Simulation summary

Compound & Case & Method & Remark & log10 of the probability of reaction per impinging gas molecule at 300 °C, provided the layer does not block it \\
\hline
formation of Mo(C6H6)* and C6H6* from Mo(C6H6)2* on molybdenum (110) precovered with CO at an areal density of 9.1 × 10¹⁴ cm⁻² & supercell area of 1.75 nm² & harmonic transition-state theory on rev-vdW-DF2 & this method missed its lab check on clean surfaces' barriers; the barrier may be too high, as the path starts above the reactants' lowest state; the path may rise further; any barrier to entering the layer is left out; only an estimate, as no saddle converged; may be too fast, as any rise to the separated fragments isn't counted & 0.0 \\